Relaxed structures from a DFT study of MgCp2 adsorbed on bare Pd(111)

They can include metastable forms and reference structures, such as a clean host or a free molecule. Learned potentials proposed many of the starting structures, and made any amorphous part.

A slab (C10H10MgPd64), relaxed in r2SCAN+rVV10 with the first 32 atoms held:
85
Lattice="11.0037 0 0 -5.5019 9.5295 0 0 0 28" pbc="T T F"
Pd 0 1.589 5
Pd 2.751 1.589 5
Pd 5.503 1.589 5
Pd 8.254 1.589 5
Pd -1.375 3.971 5
Pd 1.375 3.971 5
Pd 4.127 3.971 5
Pd 6.878 3.971 5
Pd -2.751 6.354 5
Pd 0 6.354 5
Pd 2.751 6.354 5
Pd 5.503 6.354 5
Pd -4.127 8.736 5
Pd -1.375 8.736 5
Pd 1.375 8.736 5
Pd 4.127 8.736 5
Pd 1.375 0.794 7.246
Pd 4.127 0.794 7.246
Pd 6.878 0.794 7.246
Pd 9.629 0.794 7.246
Pd 0 3.177 7.246
Pd 2.751 3.177 7.246
Pd 5.503 3.177 7.246
Pd 8.254 3.177 7.246
Pd -1.375 5.559 7.246
Pd 1.375 5.559 7.246
Pd 4.127 5.559 7.246
Pd 6.878 5.559 7.246
Pd -2.751 7.942 7.246
Pd 0 7.942 7.246
Pd 2.751 7.942 7.246
Pd 5.503 7.942 7.246
Pd 5.503 0.002 9.477
Pd -1.371 2.376 9.479
Pd 1.377 2.379 9.477
Pd 4.134 2.38 9.474
Pd 6.882 2.378 9.477
Pd -2.751 4.771 9.475
Pd 0.011 4.77 9.465
Pd 2.758 4.766 9.472
Pd 5.501 4.79 9.489
Pd -1.375 7.147 9.481
Pd -4.12 7.158 9.518
Pd 1.377 7.153 9.476
Pd 4.133 7.163 9.514
Pd -5.495 9.526 9.522
Pd -2.762 9.519 9.505
Pd 2.771 9.522 9.513
Pd 0.005 1.631 11.744
Pd 2.778 1.6 11.723
Pd -1.345 3.983 11.71
Pd 1.385 3.971 11.727
Pd 4.129 3.953 11.729
Pd 6.86 3.963 11.719
Pd 2.726 6.326 11.721
Pd 0.007 6.353 11.739
Pd -1.348 8.734 11.737
Pd 1.366 8.742 11.743
Pd 5.515 1.587 11.763
Pd 8.245 1.598 11.76
Pd -2.717 6.315 11.755
Pd 5.502 6.309 11.81
Pd -4.095 8.733 11.849
Pd 4.11 8.735 11.854
Mg 8.243 3.357 13.835
C 5.526 6.963 13.804
C 4.348 7.829 13.871
C -4.312 7.852 13.863
C -4.766 9.204 13.895
C 4.777 9.189 13.901
H 1.322 0.52 14.235
H 9.68 0.492 14.248
H -3.33 7.522 14.18
H 3.373 7.481 14.188
H 5.536 5.992 14.295
H -0.818 5.1 15.412
H -0.435 2.455 15.591
C -1.584 4.361 15.598
C -1.385 2.961 15.685
C 8.039 4.618 15.792
H 7.572 5.592 15.81
C 8.361 2.351 15.929
C 7.383 3.378 15.995
H 8.177 1.296 16.073
H 6.33 3.237 16.189

A slab (C10H10MgPd64), relaxed in r2SCAN+rVV10 with the first 32 atoms held:
85
Lattice="11.0037 0 0 -5.5019 9.5295 0 0 0 28" pbc="T T F"
Pd 0 1.589 5
Pd 2.751 1.589 5
Pd 5.503 1.589 5
Pd 8.254 1.589 5
Pd -1.375 3.971 5
Pd 1.375 3.971 5
Pd 4.127 3.971 5
Pd 6.878 3.971 5
Pd -2.751 6.354 5
Pd 0 6.354 5
Pd 2.751 6.354 5
Pd 5.503 6.354 5
Pd -4.127 8.736 5
Pd -1.375 8.736 5
Pd 1.375 8.736 5
Pd 4.127 8.736 5
Pd 1.375 0.794 7.246
Pd 4.127 0.794 7.246
Pd 6.878 0.794 7.246
Pd 9.629 0.794 7.246
Pd 0 3.177 7.246
Pd 2.751 3.177 7.246
Pd 5.503 3.177 7.246
Pd 8.254 3.177 7.246
Pd -1.375 5.559 7.246
Pd 1.375 5.559 7.246
Pd 4.127 5.559 7.246
Pd 6.878 5.559 7.246
Pd -2.751 7.942 7.246
Pd 0 7.942 7.246
Pd 2.751 7.942 7.246
Pd 5.503 7.942 7.246
Pd 0.003 0.014 9.51
Pd 2.756 0.004 9.476
Pd 5.508 -0.001 9.483
Pd 8.255 0.011 9.517
Pd 1.362 2.369 9.51
Pd 4.13 2.383 9.478
Pd 6.894 2.375 9.51
Pd 9.63 2.378 9.521
Pd -2.744 4.761 9.481
Pd 0.004 4.758 9.478
Pd 2.755 4.758 9.473
Pd 5.503 4.762 9.476
Pd -4.124 7.148 9.475
Pd -1.379 7.151 9.466
Pd 1.383 7.151 9.473
Pd 4.141 7.171 9.489
Pd 2.776 1.591 11.743
Pd 5.488 1.586 11.741
Pd -1.365 4.011 11.744
Pd 1.401 3.979 11.748
Pd 6.867 3.979 11.735
Pd 2.781 6.34 11.708
Pd 5.516 6.332 11.738
Pd -2.749 6.355 11.737
Pd -0.022 6.365 11.708
Pd -4.092 8.71 11.726
Pd -1.375 8.734 11.741
Pd 8.232 1.58 11.845
Pd 4.133 3.966 11.764
Pd 1.35 8.692 11.752
Pd 4.133 8.687 11.801
Pd 0.029 1.588 11.854
Mg 1.385 5.745 13.827
C 4.125 9.334 13.797
C -0.21 0.687 13.865
C 8.45 0.675 13.859
C -0.658 2.04 13.897
C 8.884 2.034 13.893
H 7.471 0.33 14.172
H 0.768 0.351 14.187
H -0.07 2.88 14.243
H 8.288 2.87 14.238
H 4.13 8.36 14.282
C 1.559 4.593 15.845
H -0.676 4.67 15.805
C 0.271 5.19 15.803
C 0.44 6.597 15.79
C 1.83 6.871 15.826
H -0.353 7.33 15.763
H 1.774 3.535 15.882
H 3.594 5.502 15.898
C 2.523 5.633 15.859
H 2.281 7.852 15.854

A slab (C10H10MgPd64), relaxed in r2SCAN+rVV10 with the first 32 atoms held:
85
Lattice="11.0037 0 0 -5.5019 9.5295 0 0 0 28" pbc="T T F"
Pd 0 1.589 5
Pd 2.751 1.589 5
Pd 5.503 1.589 5
Pd 8.254 1.589 5
Pd -1.375 3.971 5
Pd 1.375 3.971 5
Pd 4.127 3.971 5
Pd 6.878 3.971 5
Pd -2.751 6.354 5
Pd 0 6.354 5
Pd 2.751 6.354 5
Pd 5.503 6.354 5
Pd -4.127 8.736 5
Pd -1.375 8.736 5
Pd 1.375 8.736 5
Pd 4.127 8.736 5
Pd 1.375 0.794 7.246
Pd 4.127 0.794 7.246
Pd 6.878 0.794 7.246
Pd 9.629 0.794 7.246
Pd 0 3.177 7.246
Pd 2.751 3.177 7.246
Pd 5.503 3.177 7.246
Pd 8.254 3.177 7.246
Pd -1.375 5.559 7.246
Pd 1.375 5.559 7.246
Pd 4.127 5.559 7.246
Pd 6.878 5.559 7.246
Pd -2.751 7.942 7.246
Pd 0 7.942 7.246
Pd 2.751 7.942 7.246
Pd 5.503 7.942 7.246
Pd 0.004 0.001 9.478
Pd -1.371 2.376 9.474
Pd 1.377 2.38 9.476
Pd 4.133 2.379 9.48
Pd 6.881 2.376 9.478
Pd -2.743 4.769 9.473
Pd 0.014 4.788 9.489
Pd 2.753 4.766 9.475
Pd 5.498 4.769 9.466
Pd -4.121 7.146 9.482
Pd -1.374 7.158 9.517
Pd 1.378 7.161 9.51
Pd 4.132 7.151 9.476
Pd -2.734 9.522 9.51
Pd 0.001 9.525 9.521
Pd 2.738 9.517 9.51
Pd 2.74 1.597 11.735
Pd 5.512 1.629 11.744
Pd 8.278 1.597 11.749
Pd 1.389 3.949 11.738
Pd -1.346 3.957 11.71
Pd 4.127 3.973 11.737
Pd 6.853 3.983 11.707
Pd 2.784 6.327 11.725
Pd 5.502 6.352 11.741
Pd -4.14 8.733 11.741
Pd 4.151 8.738 11.744
Pd 0.006 1.584 11.763
Pd -2.777 6.31 11.752
Pd 0.005 6.305 11.801
Pd -1.396 8.728 11.845
Pd 1.404 8.735 11.853
Mg 8.25 3.367 13.827
C -0.007 6.951 13.797
C -1.179 7.828 13.86
C 1.165 7.826 13.865
C -0.736 9.185 13.893
C 0.726 9.182 13.897
H 4.175 0.495 14.238
H 6.821 0.488 14.243
H -2.159 7.489 14.173
H 2.142 7.485 14.186
H -0.008 5.977 14.283
H 6.23 2.24 15.819
C 8.466 2.221 15.844
C 7.163 2.784 15.81
C 7.294 4.195 15.795
C -2.327 4.505 15.822
H 6.482 4.907 15.773
H -1.902 5.498 15.846
H 8.709 1.169 15.879
H -0.527 3.184 15.884
C -1.602 3.287 15.851

A slab (C10H10MgPd64), relaxed in r2SCAN+rVV10 with the first 32 atoms held:
85
Lattice="11.0037 0 0 -5.5019 9.5295 0 0 0 28" pbc="T T F"
Pd 0 1.589 5
Pd 2.751 1.589 5
Pd 5.503 1.589 5
Pd 8.254 1.589 5
Pd -1.375 3.971 5
Pd 1.375 3.971 5
Pd 4.127 3.971 5
Pd 6.878 3.971 5
Pd -2.751 6.354 5
Pd 0 6.354 5
Pd 2.751 6.354 5
Pd 5.503 6.354 5
Pd -4.127 8.736 5
Pd -1.375 8.736 5
Pd 1.375 8.736 5
Pd 4.127 8.736 5
Pd 1.375 0.794 7.246
Pd 4.127 0.794 7.246
Pd 6.878 0.794 7.246
Pd 9.629 0.794 7.246
Pd 0 3.177 7.246
Pd 2.751 3.177 7.246
Pd 5.503 3.177 7.246
Pd 8.254 3.177 7.246
Pd -1.375 5.559 7.246
Pd 1.375 5.559 7.246
Pd 4.127 5.559 7.246
Pd 6.878 5.559 7.246
Pd -2.751 7.942 7.246
Pd 0 7.942 7.246
Pd 2.751 7.942 7.246
Pd 5.503 7.942 7.246
Pd 5.502 0.003 9.478
Pd -1.365 2.386 9.467
Pd 1.383 2.377 9.474
Pd 4.135 2.402 9.509
Pd 6.877 2.386 9.48
Pd 0.004 4.766 9.475
Pd 2.769 4.758 9.513
Pd 5.504 4.767 9.521
Pd 8.251 4.762 9.48
Pd -1.373 7.149 9.476
Pd 1.394 7.129 9.492
Pd 4.143 7.142 9.516
Pd 6.867 7.134 9.506
Pd -5.498 9.526 9.479
Pd -2.745 9.526 9.475
Pd 2.758 9.523 9.475
Pd 0.007 1.59 11.733
Pd 2.755 1.568 11.731
Pd 8.28 1.604 11.713
Pd 6.912 3.947 11.748
Pd -1.371 3.971 11.736
Pd 1.342 3.957 11.721
Pd -2.724 6.359 11.732
Pd -0.008 6.357 11.741
Pd 1.366 8.723 11.723
Pd -4.106 8.75 11.728
Pd 4.116 8.782 11.75
Pd 5.506 1.571 11.758
Pd 2.719 6.373 11.802
Pd 5.516 6.383 11.849
Pd -1.364 8.737 11.762
Pd 4.113 3.949 11.859
Mg 7.017 0.713 13.838
C 3.269 6.077 13.802
C 4.832 4.325 13.902
C 3.439 4.625 13.87
C 5.568 5.59 13.895
C 4.616 6.652 13.862
H 2.654 3.95 14.188
H 6.589 5.681 14.243
H 4.814 7.671 14.171
H 5.258 3.396 14.254
H 2.428 6.567 14.29
H 9.399 1.515 15.563
C 8.374 1.197 15.687
C 7.242 2.047 15.745
H 7.263 3.127 15.689
H 3.046 8.509 15.837
C 2.421 9.389 15.817
C 6.089 1.236 15.908
H 5.071 1.582 16.01
C 1.009 9.411 15.952
H 0.367 8.552 16.085

A slab (C10H10MgPd64), relaxed in r2SCAN+rVV10 with the first 32 atoms held:
85
Lattice="11.0037 0 0 -5.5019 9.5295 0 0 0 28" pbc="T T F"
Pd 0 1.589 5
Pd 2.751 1.589 5
Pd 5.503 1.589 5
Pd 8.254 1.589 5
Pd -1.375 3.971 5
Pd 1.375 3.971 5
Pd 4.127 3.971 5
Pd 6.878 3.971 5
Pd -2.751 6.354 5
Pd 0 6.354 5
Pd 2.751 6.354 5
Pd 5.503 6.354 5
Pd -4.127 8.736 5
Pd -1.375 8.736 5
Pd 1.375 8.736 5
Pd 4.127 8.736 5
Pd 1.375 0.794 7.246
Pd 4.127 0.794 7.246
Pd 6.878 0.794 7.246
Pd 9.629 0.794 7.246
Pd 0 3.177 7.246
Pd 2.751 3.177 7.246
Pd 5.503 3.177 7.246
Pd 8.254 3.177 7.246
Pd -1.375 5.559 7.246
Pd 1.375 5.559 7.246
Pd 4.127 5.559 7.246
Pd 6.878 5.559 7.246
Pd -2.751 7.942 7.246
Pd 0 7.942 7.246
Pd 2.751 7.942 7.246
Pd 5.503 7.942 7.246
Pd 0.01 0.005 9.466
Pd 2.758 0.001 9.472
Pd 5.501 0.025 9.489
Pd 8.253 0.006 9.475
Pd -1.375 2.382 9.481
Pd 1.377 2.388 9.476
Pd 4.133 2.398 9.514
Pd 6.883 2.393 9.518
Pd 0 4.767 9.478
Pd 2.77 4.757 9.513
Pd 5.508 4.761 9.522
Pd 8.241 4.754 9.506
Pd -1.368 7.144 9.474
Pd 1.379 7.143 9.477
Pd 4.131 7.141 9.479
Pd 6.878 7.143 9.477
Pd 0.006 1.588 11.739
Pd 2.725 1.561 11.722
Pd -1.35 3.969 11.738
Pd 1.365 3.977 11.742
Pd -2.725 6.365 11.723
Pd 5.505 6.395 11.744
Pd -4.118 8.736 11.727
Pd -1.373 8.717 11.729
Pd 1.358 8.728 11.718
Pd 4.156 8.748 11.709
Pd 5.502 1.544 11.81
Pd 8.285 1.551 11.755
Pd 6.906 3.969 11.85
Pd 0.012 6.352 11.763
Pd 2.742 6.363 11.76
Pd 4.107 3.969 11.853
C 5.528 2.198 13.804
Mg 2.742 8.124 13.835
C 4.345 3.056 13.871
C 6.688 3.095 13.863
C 4.764 4.419 13.901
C 6.225 4.444 13.895
H 3.371 2.701 14.185
H 7.672 2.771 14.182
H 4.159 5.246 14.248
H 6.805 5.293 14.235
H 5.545 1.227 14.295
H 10.226 0.275 15.433
H 5.016 7.148 15.624
C 3.931 9.092 15.611
C 4.082 7.687 15.702
H 7.625 0.856 15.797
C 2.558 9.396 15.787
C 2.802 7.12 15.932
C 1.858 8.178 15.984
H 2.581 6.071 16.074
H 0.798 8.074 16.165

A slab (C10H10MgPd64), relaxed in r2SCAN+rVV10 with the first 32 atoms held:
85
Lattice="11.0037 0 0 -5.5019 9.5295 0 0 0 28" pbc="T T F"
Pd 0 1.589 5
Pd 2.751 1.589 5
Pd 5.503 1.589 5
Pd 8.254 1.589 5
Pd -1.375 3.971 5
Pd 1.375 3.971 5
Pd 4.127 3.971 5
Pd 6.878 3.971 5
Pd -2.751 6.354 5
Pd 0 6.354 5
Pd 2.751 6.354 5
Pd 5.503 6.354 5
Pd -4.127 8.736 5
Pd -1.375 8.736 5
Pd 1.375 8.736 5
Pd 4.127 8.736 5
Pd 1.375 0.794 7.246
Pd 4.127 0.794 7.246
Pd 6.878 0.794 7.246
Pd 9.629 0.794 7.246
Pd 0 3.177 7.246
Pd 2.751 3.177 7.246
Pd 5.503 3.177 7.246
Pd 8.254 3.177 7.246
Pd -1.375 5.559 7.246
Pd 1.375 5.559 7.246
Pd 4.127 5.559 7.246
Pd 6.878 5.559 7.246
Pd -2.751 7.942 7.246
Pd 0 7.942 7.246
Pd 2.751 7.942 7.246
Pd 5.503 7.942 7.246
Pd 5.489 0.003 9.469
Pd 8.267 0 9.469
Pd -1.375 2.382 9.475
Pd 1.377 2.385 9.479
Pd 4.126 2.387 9.473
Pd 6.876 2.386 9.476
Pd -2.747 4.773 9.493
Pd 0.002 4.76 9.472
Pd 2.752 4.765 9.479
Pd 5.505 4.783 9.508
Pd -1.384 7.148 9.488
Pd 1.381 7.148 9.481
Pd 4.143 7.139 9.52
Pd 6.876 7.146 9.495
Pd -5.486 9.519 9.523
Pd -2.764 9.518 9.516
Pd -0.012 1.619 11.737
Pd 2.757 1.613 11.732
Pd 5.497 1.593 11.74
Pd 8.251 1.596 11.741
Pd 6.878 3.931 11.727
Pd -1.37 3.966 11.741
Pd 1.369 3.98 11.749
Pd 4.107 3.959 11.734
Pd -0.015 6.34 11.724
Pd -1.334 8.753 11.747
Pd 1.367 8.772 11.713
Pd 4.068 8.764 11.749
Pd -2.734 6.344 11.779
Pd 2.724 6.348 11.759
Pd 5.467 6.341 11.844
Pd -4.133 8.772 11.846
C -3.214 6.651 13.792
Mg 1.243 7.256 13.832
C 6.462 6.045 13.853
C 5.484 7.083 13.889
C -3.415 8.101 13.853
C -4.816 8.367 13.887
H 6.289 5.02 14.159
H -2.644 8.795 14.165
H -5.267 9.287 14.239
H -2.354 6.179 14.261
H 4.471 6.965 14.252
H 6.264 0.08 15.713
C 0.047 7.498 15.827
C 2.287 7.984 15.792
H 3.217 8.534 15.778
C 0.989 8.554 15.766
H 0.328 5.285 15.95
H 2.947 5.85 15.921
C 0.76 6.273 15.887
C 2.146 6.573 15.866
H -1.028 7.609 15.853

A slab (C10H10MgPd64), relaxed in rev-vdW-DF2 with the first 32 atoms held:
85
Lattice="11.0752 0 0 -5.5376 9.5914 0 0 0 28.182" pbc="T T F"
Pd 0 1.599 5.033
Pd 2.769 1.599 5.033
Pd 5.539 1.599 5.033
Pd 8.308 1.599 5.033
Pd -1.384 3.997 5.033
Pd 1.384 3.997 5.033
Pd 4.154 3.997 5.033
Pd 6.923 3.997 5.033
Pd -2.769 6.395 5.033
Pd 0 6.395 5.033
Pd 2.769 6.395 5.033
Pd 5.539 6.395 5.033
Pd -4.154 8.793 5.033
Pd -1.384 8.793 5.033
Pd 1.384 8.793 5.033
Pd 4.154 8.793 5.033
Pd 1.384 0.799 7.293
Pd 4.154 0.799 7.293
Pd 6.923 0.799 7.293
Pd 9.692 0.799 7.293
Pd 0 3.198 7.293
Pd 2.769 3.198 7.293
Pd 5.539 3.198 7.293
Pd 8.308 3.198 7.293
Pd -1.384 5.595 7.293
Pd 1.384 5.595 7.293
Pd 4.154 5.595 7.293
Pd 6.923 5.595 7.293
Pd -2.769 7.994 7.293
Pd 0 7.994 7.293
Pd 2.769 7.994 7.293
Pd 5.539 7.994 7.293
Pd 5.525 0.003 9.531
Pd 8.315 0 9.53
Pd 1.384 2.401 9.54
Pd 4.152 2.403 9.534
Pd 6.918 2.402 9.535
Pd 9.689 2.397 9.535
Pd 0 4.791 9.533
Pd 2.767 4.796 9.539
Pd -1.397 7.194 9.547
Pd 1.386 7.196 9.542
Pd -2.768 4.805 9.552
Pd 5.537 4.816 9.569
Pd 4.168 7.186 9.577
Pd 6.918 7.194 9.555
Pd -5.524 9.583 9.579
Pd -2.783 9.582 9.572
Pd -0.016 1.629 11.808
Pd 2.772 1.624 11.804
Pd 5.53 1.604 11.811
Pd 8.3 1.605 11.812
Pd -1.384 3.992 11.812
Pd 1.374 4.007 11.823
Pd 4.13 3.986 11.807
Pd 6.918 3.96 11.793
Pd -0.021 6.382 11.795
Pd 2.742 6.388 11.826
Pd -1.35 8.809 11.812
Pd 1.373 8.824 11.796
Pd 4.095 8.82 11.812
Pd -2.762 6.384 11.854
Pd 5.501 6.387 11.924
Pd -4.16 8.83 11.917
C 6.456 6.112 13.945
C -3.265 6.673 13.88
Mg 1.259 7.244 13.927
C -3.414 8.132 13.939
C 5.514 7.189 13.978
C -4.81 8.451 13.974
H 6.248 5.091 14.269
H 4.491 7.111 14.343
H -2.613 8.803 14.252
H -5.227 9.39 14.341
H -2.419 6.167 14.356
H 6.096 0.041 15.717
C 0.887 8.6 15.818
H 3.117 8.797 15.814
C 0.047 7.458 15.93
C 2.238 8.157 15.862
C 0.877 6.307 16.042
C 2.233 6.739 16
H -1.041 7.466 15.958
H 3.106 6.096 16.092
H 0.538 5.279 16.157

A slab (C10H10MgPd64), relaxed in vdW-DF2 with the first 32 atoms held:
85
Lattice="11.5682 0 0 -5.7841 10.0183 0 0 0 29.4364" pbc="T T F"
Pd 0 1.671 5.257
Pd 2.892 1.671 5.257
Pd 5.785 1.671 5.257
Pd 8.677 1.671 5.257
Pd -1.446 4.175 5.257
Pd 1.445 4.175 5.257
Pd 4.339 4.175 5.257
Pd 7.231 4.175 5.257
Pd -2.892 6.68 5.257
Pd 0 6.68 5.257
Pd 2.892 6.68 5.257
Pd 5.785 6.68 5.257
Pd -4.339 9.184 5.257
Pd -1.446 9.184 5.257
Pd 1.445 9.184 5.257
Pd 4.339 9.184 5.257
Pd 1.445 0.835 7.618
Pd 4.339 0.835 7.618
Pd 7.231 0.835 7.618
Pd 10.123 0.835 7.618
Pd 0 3.34 7.618
Pd 2.892 3.34 7.618
Pd 5.785 3.34 7.618
Pd 8.677 3.34 7.618
Pd -1.446 5.844 7.618
Pd 1.445 5.844 7.618
Pd 4.339 5.844 7.618
Pd 7.231 5.844 7.618
Pd -2.892 8.349 7.618
Pd 0 8.349 7.618
Pd 2.892 8.349 7.618
Pd 5.785 8.349 7.618
Pd 7.226 2.501 9.946
Pd 2.894 10.009 9.945
Pd 1.443 2.502 9.96
Pd 4.34 2.505 9.953
Pd 10.114 2.502 9.955
Pd -2.892 5.026 9.991
Pd -0.001 4.999 9.952
Pd 2.892 5.003 9.954
Pd 5.786 5.033 10
Pd -4.337 7.511 9.986
Pd -1.468 7.505 9.98
Pd 1.447 7.508 9.973
Pd 4.362 7.501 9.995
Pd -5.776 10.01 9.987
Pd -2.907 10.007 9.984
Pd -0.011 10.01 9.952
Pd 5.781 1.649 12.329
Pd -0.014 1.683 12.331
Pd 2.898 1.68 12.32
Pd 8.673 1.651 12.333
Pd -1.432 4.141 12.336
Pd 4.32 4.141 12.328
Pd 7.229 4.089 12.296
Pd 1.444 4.17 12.34
Pd -0.012 6.647 12.331
Pd -1.404 9.193 12.315
Pd 4.276 9.199 12.309
Pd -2.877 6.634 12.43
Pd 2.89 6.649 12.351
Pd -4.355 9.223 12.407
Pd 1.438 9.189 12.351
Pd 5.768 6.651 12.462
Mg 1.41 7.466 14.447
C -4.482 8.687 14.601
C 6.642 6.39 14.676
C -3.471 6.579 14.653
C 6.031 7.67 14.658
C -3.223 7.987 14.678
H 5.004 7.882 14.91
H -2.269 8.451 14.876
H 6.16 5.465 14.955
H -2.769 5.824 14.979
H -4.624 9.697 14.965
H 1.313 5.181 16.524
C 1.338 6.26 16.504
H -0.829 6.816 16.492
C 0.205 7.127 16.479
C 2.513 7.071 16.519
C 2.105 8.44 16.504
C 0.678 8.474 16.479
H 2.758 9.3 16.53
H 0.067 9.364 16.482
H 3.529 6.709 16.57
